the dissociation step *CCHCO → *CHC + *CO on the (111) facet of Ni was studied in r²SCAN+rVV10//rev-vdW-DF2 (remark: the same calculation in rev-vdW-DF2 missed its lab check), where its activation barrier from the adsorbed reactant equals 0.58 eV.

Within r²SCAN-D4//ωB97X-D3(BJ), the gas-phase dissociative ionization e⁻ + Ge(O)H → GeO + H⁺ + 2 e⁻ (remark: not checked against measurements) is found to have a thermochemical threshold energy at 0 K of 14.46 eV.

Within r²SCAN, amorphous InGaZnO4 (quenching rate = 270 K/ps) with one O atom replaced by Cl (O site coordinated by one Ga (1.87 Å), two Zn (2.03, 2.05 Å) and one In (2.26 Å) in the pristine host) (remark: a learned potential made the glass; not checked against measurements; one site in one model; includes a lasting rearrangement of the glass) is found to have a reaction energy of filling the O vacancy (negative if favourable) (from ½Cl2, charge 0 when empty and +1 when filled, Fermi level at the conduction band minimum) of -2.74 eV and a reaction energy of filling the O vacancy (negative if favourable) (from ½Cl2, charge +2 when empty and +1 when filled, Fermi level at the conduction band minimum) of -1.71 eV.

Bromine at the oxygen position in monoclinic HfO2 (P21/c) (O site in a shell of 3 Hf, mean radius 2.08 Å, charge states +4 and +3 with net moments of 1 μB and 0 μB respectively) was studied in r²SCAN (remark: it has rearranged away from the named sites; one charge is never the lowest (negative U); one charge would lose its carrier to a band; from an extrapolated curve; such values missed their lab check), where its relaxation energy (charge +4, from the geometry of charge +3) equals 0.79 eV and its Huang Rhys factor (charge +4, from the geometry of charge +3) equals 30.

gaseous TaCl4(O2CH) (name: tetrachloro(formato)tantalum) was studied in ωB97X-D3(BJ), where its Hirshfeld charge on the Ta atom equals 0.65 e, its least positive Hirshfeld charge on one Cl atom equals -0.15 e, its most positive Hirshfeld charge on one Cl atom equals -0.10 e and its Hirshfeld charge on the formato ligand equals -0.15 e.

Within RPBE ΔSCF on r²SCAN+rVV10 geometries, a surface Ti atom (bonded to 5 N, and to F of the adsorbate; level with the adsorbate-free surface's top heavy atom; Ti-N 2.03 to 2.24 Å, Ti-adsorbate F 2.03 Å; one of 2 alike) beside intact adsorbed WF6 on pristine TiN (100) facet (at a coverage of 0.86/nm²) (remark: its lab check passed, but had no case like this) is found to have a core-level Ti 2p3/2 binding-energy shift (relative to the substrate's own line) of 0.31 eV.

Within harmonic transition-state theory on optB88-vdW//rev-vdW-DF2, Mo(NH)Br3* dissociation to MoNBr3* and H* on the Mo/N termination of β-Mo2N(001) (remark: the same calculation in rev-vdW-DF2 missed its lab check on barriers; the program warned about an electronic state) is found to have a log10 of the forward rate constant in s⁻¹ (200 °C) of 3.6, a log10 of the forward rate constant in s⁻¹ (300 °C) of 5.2 and a log10 of the forward rate constant in s⁻¹ (400 °C) of 6.4.

Within r²SCAN, a Zn atom (neighbours O at 1.95, 2.00, 2.05 and 2.29 Å; nearest metal Ga at 2.75 Å; 1.85 Å from the defect) at an O vacancy (charge +1; the missing O was bonded to 1 Ga and 3 Zn; nearest metals Ga at 1.8 Å, Zn at 1.9 Å, Zn at 2.1 Å, Zn at 2.6 Å and Ga at 3.1 Å) in amorphous In-Ga-Zn oxide (In:Ga:Zn = 1:3:6) (remark: a learned potential made the glass; this form is never the stable one in HSE06) is found to have a net s spin on the atom (in its PAW sphere) of 0.050 electrons, a net p spin on the atom (in its PAW sphere) of 0.043 electrons and a net d spin on the atom (in its PAW sphere) of 0.007 electrons.

Within B2GP-PLYP-D3(BJ)//ωB97X-D3(BJ), the gas-phase dissociative electron attachment e⁻ + TaCl2(OEt) → TaCl2⁻ + OEt (remark: not checked against measurements; a ground state's spin is unsure; a structure keeps a stray imaginary mode) is found to have a thermochemical threshold energy at 0 K of 3.65 eV.

Within rev-vdW-DF2, the reaction Ru(acac)2(CO)2(g) + 3/2 CH3OH(g) → Ru(s) + Hacac(g) + 3 CH3CHO(g) + 5/2 CO(g) (Hacac: acetylacetone (enol), acac: acetylacetonate) (remark: this method missed its lab check, putting depositions too far uphill) is found to have an electronic reaction energy of 3.65 eV, a reaction free energy with each gas at 1 bar (200 °C) of 0.07 eV, a reaction free energy with each gas at 1 bar (300 °C) of -0.59 eV and a reaction free energy with each gas at 1 bar (400 °C) of -1.24 eV.

Within LAK on r²SCAN geometries, an O atom (bonded to 1 Ga and 3 Zn; to 1 Ga and 2 Zn without the defect; 3.07 Å from the defect) at an O vacancy (charge +2; the missing O was bonded to 2 Ga and 2 Zn; nearest metals Ga at 2.1 Å, Zn at 2.4 Å, Zn at 2.8 Å, Ga at 3.0 Å and Zn at 3.4 Å) in amorphous GaZnO_x (Ga/Zn = 1/2) (remark: such values missed their lab check; a learned potential made the glass; includes a lasting rearrangement of the glass) is found to have a quadrupole coupling C_Q of ¹⁷O of 1.55 MHz.

Within HSE, an O-O dimer formed by self-trapped holes (peroxide, defect charge +2) in an amorphous oxide with cation ratio In:Ga:Zn = 1:3:2 (within a few Å of a VBM O site (initial bond lengths: O–Zn 1.90 and 1.91 Å, O–In 2.06 Å), EF = E_CBM, vs. pristine film) (remark: a learned potential made the glass; not checked against measurements, and a related check on crystals missed; one site in one model) is found to have a formation energy (charge +2) of 4.49 eV.

Within transition-state theory on HSE06-D3(BJ)//r²SCAN+rVV10, the reaction OH* + BuSH → SBu* + H2O (BuSH = butanethiol) on amorphous Si2N2O surface model with NH2, OH and NH groups at respective areal densities of 1.7, 3.4 and 3.4 nm⁻² (1.18 nm² slab cell, gas phase at 10 Pa) (remark: r2SCAN+rVV10 missed its lab check on sticking probabilities; its edge-sharing tetrahedra may be unusually reactive; one patch of a glass that a learned potential made; the slab has a lower form; with estimated vibrations) is found to have a log10 of the net rate per site in s⁻¹, ignoring competing reactions (150 °C) of -12.0, a log10 of the net rate per site in s⁻¹, ignoring competing reactions (250 °C) of -10.0, a log10 of the net rate per site in s⁻¹, ignoring competing reactions (350 °C) of -8.6 and a log10 of the net rate per site in s⁻¹, ignoring competing reactions (450 °C) of -7.6.

Within HSE06 on r²SCAN+rVV10 geometries, an m-Hf0.5Zr0.5O2 (001) slab in vacuum (P21/c, 6 cation layers) (alternating Hf/Zr planes, (2×1) surface cell, no adsorbates) (remark: not checked against measurements) is found to have a surface energy (mean of both faces) of 1.53 J/m², an energy relative to the bulk monoclinic (P21/c) phase of 422.8 meV per cation, an energy of the crystal that it was cut from relative to the bulk monoclinic (P21/c) phase of 0.1 meV per cation and a magnitude of the difference between its faces' vacuum levels of 0.53 eV.

Within HSE, an O atom (bonded to 2 Si at 1.60 to 1.75 Å with an angle of 116°; 2.3 Å from the defect's centre; 1.0 Å into the amorphous SiO2 from the interface) at interstitial H (charge -1; 0.6 Å into the amorphous SiO2 from the interface) in a stack of SiO2-on-silicon system with (111) substrate orientation (remark: one small model of the interface) is found to have an intrinsic-atomic-orbital (IAO) charge of O (ground state) of -0.95 e.

The etch step (*O)3Si(OH) + HF(g) → (*O)3SiF + H2O(g) (HF replacing OH) on a-SiO2 surface, OH coverage 4.1 nm⁻² (initial Si site coordination: 4 O at 1.59/1.61/1.64/1.65 Å, A_cell = 1.45 nm²) was studied in transition-state theory on ωB97M-V//r²SCAN+rVV10 (remark: r2SCAN+rVV10 missed its lab check on barriers; a lower path may exist; one patch of a glass that a learned potential made; one site of one small amorphous model; the surface is metastable, as it has a lower form), where its log10 of the rate of crossing the barrier in s⁻¹ (from the gas at 1 Torr, per free site, 25 °C) equals -12.6, its log10 of the rate of crossing the barrier in s⁻¹ (from the gas at 1 Torr, per free site, 250 °C) equals -6.2, its log10 of the rate of crossing the barrier in s⁻¹ (from the gas at 1 Torr, per free site, 600 °C) equals -2.8, its log10 of the rate constant of crossing the barrier in s⁻¹ (from the adsorbed state, 25 °C) equals -12.1, its log10 of the rate constant of crossing the barrier in s⁻¹ (from the adsorbed state, 250 °C) equals -1.4 and its log10 of the rate constant of crossing the barrier in s⁻¹ (from the adsorbed state, 600 °C) equals 4.3.

Within HSE, the polar Pca2₁ phase of ZrO2 with 9.38 cat.% Cd and compensating vacancies on 4.69% of O sites (zero external stress, random alloy modelled by one Zr29Cd3O61 SQS) (remark: not checked against measurements; the polar phase is strongly distorted) is found to have a mean optical permittivity of 4.57.

hydrolytic cleavage of the scandium–oxygen bond of the Sc2O3 model compound ScF2(H2O)-OSc(OH)2(H2O) by H2O in an aqueous medium (hydrolysis pathway, in pure water, 3 extra water molecules treated explicitly) was studied in ωB97M-V/SMD//B3LYP-D4 (remark: this method missed its lab check; includes the metal's uptake of water; the metal may hold too few waters; forms with a further bridge, which can be much lower, were left out), where its Gibbs energy of the reactant complex relative to the separated reactants (25 °C) equals -81.5 kJ/mol, its Gibbs energy of the transition state relative to the separated reactants (Sc-O breaks, 25 °C) equals -24.8 kJ/mol and its Gibbs energy of the product complex relative to the separated reactants (25 °C) equals -45.6 kJ/mol.

Within rev-vdW-DF2 on r²SCAN+rVV10 geometries, one He atom in amorphous hydrogenated silicon carbonitride (a-SiCN:H) containing 21 at.% hydrogen (Si46N32C26H28 model) (in the ring of 8 Si, 4 C and 4 N atoms forming one cell's bottleneck, centered 1.65 Å from the closest atom of the undeformed glass, with a closest contact of 1.86 Å between He and H) (remark: not checked against measurements; the glass is a bond-switching model) is found to have a barrier to permeation (highest point of the easiest path through the glass, relative to the free gas) of 0.54 eV and a barrier to diffusion (highest point of the easiest path through the glass, relative to the lowest site) of 0.60 eV.

gaseous GaMe2I⁻ (doublet, anion of: iododimethylgallium) was studied in ωB97X-D3(BJ), where its Hirshfeld charge on the Ga atom equals 0.07 e, its Hirshfeld charge on each methyl ligand equals -0.31 e, its Hirshfeld charge on the I atom equals -0.45 e, its Hirshfeld spin population on the Ga atom equals 0.70, its Hirshfeld spin population on each methyl ligand equals 0.11 and its Hirshfeld spin population on the I atom equals 0.08.

Within rev-vdW-DF2, Ru2B3 (P63/mmc) (remark: not checked against measurements) is found to have a harmonic free energy of formation at 200 °C of -0.331 eV/atom, a harmonic free energy of formation at 300 °C of -0.330 eV/atom and a harmonic free energy of formation at 400 °C of -0.330 eV/atom.

the aqueous cleavage of the Ge-O bond of Ge(OH)2F-OSiH3 (a cluster model of SiGe's oxide) by HCl (3 further explicit waters, etchant at 1 mol/L, its parts already together, associative path) was studied in LC-ωPBE-D3(BJ)/SMD//B3LYP-D4 (remark: this method missed its lab check), where its Gibbs energy barrier at 25 °C (largest rise from the reactants or any minimum reached first) equals 32.9 kJ/mol and its log10 of the Eyring rate per bond in s⁻¹ (25 °C, 1 mol/L of preassociated etchant) equals 7.0.

Within r²SCAN, TaN (P-6m2) (WC-type structure, in shear on (0001) along [1-100], other stresses relaxed) is found to have a volume change (at 1.4% shear strain) of 0.0 %, a volume change (at 3.5% shear strain) of 0.1 %, a volume change (at 7% shear strain) of 0.4 %, a volume change (at 10.5% shear strain) of 0.9 %, a volume change (at 14% shear strain) of 1.6 % and a volume change (at 15.9% shear strain) of 2.1 %.

the polar Pca2₁ phase of HfO2 with 3.12 cat.% Sr and compensating vacancies on 1.56% of O sites ((111) epitaxial film, +2% biaxial strain, alloy modeled by one Hf31SrO63 SQS, polarization reversal of 32 formula units along the lowest path found without constraints) was studied in HSE06 on r²SCAN+rVV10 geometries, where its theoretical band gap (at the transition state) equals 5.62 eV.